Computed values

formula & case & functional & remark & 0 K thermochemical limit for the reaction [eV] \\
\hline
gas-phase dissociative electron attachment e⁻ + SiMe2F(NHSiMe3) → SiMeF(NHSiMe3) + CH3⁻ & - & ωB97M-V//ωB97X-D3(BJ) & not checked against measurements & 4.10 \\
gas-phase dissociative electron attachment e⁻ + n-C6H14 → nBu + C2H5⁻ & parent molecule: hexane & r2SCAN-D4//ωB97X-D3(BJ) & not checked against measurements & 3.75 \\
SiHI + I⁻ channel of DEA to gaseous SiHI2 & - & CCSD(T)//ωB97X-D3(BJ) & not checked against measurements & -1.13 \\
gas-phase ion-pair formation e⁻ + InH(NMe3) → InH⁻ + NMe3⁺ + e⁻ & - & B2GP-PLYP-D3(BJ)//ωB97X-D3(BJ) & not checked against measurements & 8.06 \\
gas-phase YI2⁺ production via e⁻ + YI2(OH) → YI2⁺ + OH + 2e⁻ & - & CCSD(T)//ωB97X-D3(BJ) & not checked against measurements & 12.20 \\
gas-phase dissociative electron attachment e⁻ + TaO(OMe)2 → TaO(OMe)⁻ + OCH3 & - & ωB97M-V//ωB97X-D3(BJ) & not checked against measurements & 3.87 \\
electron-impact ion-pair formation from gas-phase GeOCl2 giving GeOCl⁺ and Cl⁻ & - & B2GP-PLYP-D3(BJ)//ωB97X-D3(BJ) & not checked against measurements & 9.16 \\
SiFClI⁻ + F dissociation channel of electron attachment to an isolated SiF2ClI molecule & - & ωB97M-V//ωB97X-D3(BJ) & not checked against measurements & 3.52 \\
S(OH)2 + O⁻ channel of DEA to gaseous SO(OH)2 & parent molecule: sulfurous acid & PBE0-D3(BJ)//ωB97X-D3(BJ) & not checked against measurements & 3.55 \\
POF + O⁻ channel of DEA to gaseous PO2F & - & r2SCAN-D4//ωB97X-D3(BJ) & not checked against measurements & 3.40 \\
the gas-phase dissociative ionization e⁻ + ZrH2Cl → ZrHCl⁺ + H + 2 e⁻ & - & r2SCAN-D4//ωB97X-D3(BJ) & not checked against measurements; a structure keeps a stray imaginary mode & 10.10 \\
gas-phase dissociative electron attachment e⁻ + ZrF4(PMe3) → ZrF3(PMe3)⁻ + F & - & B2GP-PLYP-D3(BJ)//ωB97X-D3(BJ) & not checked against measurements; a ground state's spin is unsure & 6.40 \\